First-principles data

r2SCAN+rVV10 run on PbO2H2 (Pnnm) finished: mean atomic volume = 13.2 A^3/atom
HSE06 hybrid DFT run on double perovskite MoTiSr2O6 (Fm-3m) finished: mean atomic volume = 12.3 A^3/atom